Computed values

r2SCAN meta-GGA run on gamma-TaNO, substitutional Ir impurity at the Ta site (next to 3 N and 3 O), 1 in 12 finished: net spin moment of the cell = 2 μB, largest spin moment on one atom = 0.748 μB